Within PBEsol ΔSCF on r2SCAN+rVV10 geometries, a surface Ir atom (bonded to O and 9 Ir, and to C of the adsorbate; 1.1 Å below the adsorbate-free surface's top heavy atom; one of 2 alike) beside intact adsorbed CH2 on O-covered Ir(111) (0.25 ML, fcc sites, 2×2) (adsorption density 0.98 nm⁻²) (remark: partly dissociated, with a bond stretched by over 18%; at best metastable, as a reacted form is lower) is found to have a core-level Ir 4f7/2 binding energy (from the Fermi level, calibrated to one measured line) of 60.97 eV and a core-level Ir 4f7/2 binding-energy shift (relative to the substrate's own line) of 0.17 eV.